Q: What does DFT-PBEsol give for the (1 0 1) Nb<sub>2</sub>Rh surface [I4/mcm] (t<sub>film</sub> = 4.0 Å)?
A: The density of states within about 0.2 eV of the Fermi energy is 1.192 states/eV per atom.

Q: What does DFT-PBEsol give for an Al dopant on a Sn site in Pb<sub>4</sub>SnS<sub>4</sub>Se [C2] (substituted fraction x = 1/5) (remark: doubtful: it relaxed to a cell whose proportions differ from the given one's by over 8%)?
A: The substitution energy is -0.51 eV.

Q: What does LDA+U give for an In dopant on a Cm site in CmO<sub>2</sub> [Fm-3m] (substituted fraction x = 1/8) (remark: doubtful)?
A: The density of states within about 0.4 eV of the Fermi energy is 0.555 states/eV per atom and the spin polarization around the Fermi energy is 98.94 %.

Q: What does DFT-HSE06 give for the (10-10) surface of CoPtCu4 [P-3m1] (4.5 Å film)?
A: The net spin moment is 0.30 μB/atom.

Task: estimate the DFT-HSE06 result for the (1 0 0) HfPtPdCu surface [I-4m2] (t<sub>film</sub> = 9.9 Å).
Answer: electron work function 4.30 eV

Task: estimate the rMS-RPBEl result for TiRhCu<sub>2</sub> [I4/mmm] (remark: doubtful: it includes the strain energy of another functional's geometry).
Answer: E<sub>form</sub> -0.41 eV/atom

Task: estimate the DFT-PBEsol result for the (110) surface of LaSc2Al3 [P4/mmm] (12.2 Å film).
Answer: electron work function 3.48 eV

Task: estimate the MS-B86bl result for the (0 0 1) IrNi surface [I4<sub>1</sub>/amd] (t<sub>film</sub> = 5.6 Å).
Answer: electron work function 5.28 eV